According to r2SCAN+rVV10, a surface Ru atom (bonded to 2 H and 9 Ru, and to C of the adsorbate; 0.1 Å above the adsorbate-free surface's top heavy atom) beside intact adsorbed CF2 on Ru(0001), with a full layer of H in fcc hollows (coverage 0.99 per nm²) (remark: at best metastable, as a reacted form is lower; a bond of the surface opens) has a shortest Ru–H bond length of 1.81 Å, a maximum bond distance r$_{max}$(Ru–H) of 1.83 Å, a shortest Ru–Ru bond length of 2.64 Å, a maximum bond distance r$_{max}$(Ru–Ru) of 2.78 Å and a length of the Ru-C bond to the adsorbed species of 2.05 Å. According to PBEsol on rescaled r2SCAN geometries, an extra S atom in amorphous Ta36Si14N50 (in one cell, at the highest saddle of the easiest endless path, with nearby atoms Si 2.03, Ta 2.34, Ta 2.61, Ta 2.63 Å away, without zero-point energy) (remark: not checked against measurements; a cell of the glass isn't fully settled; the settled glass's own saddles weren't calculated, which makes the barrier unsure; for H in metallic glasses such barriers are mostly above the measured ones; a learned potential made the glass) has a permeation activation energy E$_P$ per atom relative to S$_2$ gas in its triplet state of 1.79 eV. At the r2SCAN+rVV10 level, the etch step *OH + *OH → *O + H2O(g) (H2O forming from OH and a neighbouring OH; once the site has reacted with 2 HCl) on bare bixbyite Y2O3(111) (1.94 nm² cell) (remark: the saddle may be that of another motion) shows a O-H distance at the transition state (a bond that the reaction forms) of 0.97 Å, a scissile O–H bond length in the transition structure of 3.06 Å, a O-Y distance at the transition state (a bond that the reaction breaks, shortest of 3) of 2.56 Å and a O-Y distance at the transition state (a bond that the reaction breaks, longest of 3) of 3.16 Å. At the DFT-HSE06 level, H$_\text{i}$–Mg$_\text{B}$ in h-BN (at the measured lattice, charge +1, spin 1/2, about C1 symmetry, nucleus: B with 3 N at 1.44 Å, 1.44 Å from the atom with the most spin) (remark: in a test radical the isotropic part was over 25% off the all-electron value) shows a smallest-magnitude ¹¹B A-tensor principal component of -11.4 MHz, a ¹¹B principal hyperfine component A$_2$ (intermediate in magnitude) of -19.9 MHz, a ¹¹B hyperfine tensor eigenvalue of largest magnitude of -22.8 MHz and a part of the ¹¹B hyperfine constant a$_{iso}$ due to core-electron spin polarization of 1.24 MHz.